DFT-PBE predicts that orthorhombic Ta3NbWMo3 in Cmm2, #35 has a lowest optical phonon at the zone centre (negative if imaginary) of 43.63 cm⁻¹.